Simulation summary

transition-state theory on HSE06-D3(BJ)//r²SCAN+rVV10 predicts that HfCl4 adsorbed on a full inhibitor layer of HCOOH (bound by HCOOH + OH* → CHO2* + H2O; 4.1 per nm²) on amorphous SiO2 film surface with an areal OH density of 4.1/nm² (1.45 nm² slab cell, gas phase at 10 Pa) (remark: not checked against measurements; one patch of a glass that a learned potential made; the slab has a lower form; with estimated vibrations) has a log10 of the equilibrium fractional coverage by the intact molecule, ignoring reactions (250 °C) of -1.4.